Crystal	Symmetry	System	Functional	Average volume per atom [Å^3/atom]
hexagonal AlRuTi$_{4}$C$_{2}$	P-6m2, #187	-	LDA	12.7
Ga4P2AsSb	P-4m2	-	LDA	22.4
cubic Nb$_{2}$SrBaO$_{6}$	Fm-3m, #225	at 7.5 GPa	PET-OMat-S (machine-learned potential)	13.4
orthorhombic B$_{3}$N$_{2}$P	Imm2, #44	-1% biaxial strain in the (100) plane	PBEsol	7.5
tetragonal B$_{2}$PAs	I-42d, #122	-4.5% uniaxial strain along [110]	GFN1-xTB (tight binding)	12.1
zinc-blende BeSe	F-43m	+2.4% biaxial strain in the (111) plane	SevenNet-l3i5 (machine-learned potential)	18.0
trigonal Si$_{3}$C	P31m, #157	-	r2SCAN	14.7
monoclinic InY$_{5}$N$_{6}$	P2/m, #10	+2.4% biaxial strain in the (010) plane	HSE06	14.7
Hg2Zn3S2Te3	R3m	+0.5% biaxial strain in the (10-10) plane	r2SCAN	27.5
rhombohedral NiBa$_{3}$O$_{4}$	R-3c, #167	-1.2% uniaxial strain along [11-20]	PBEsol	17.8
tetragonal Pt$_{3}$W	I4/mmm, #139	at 5 GPa	HSE06	14.8
tetragonal In$_{3}$Zr	I4/mmm, #139	-	r2SCAN	22.4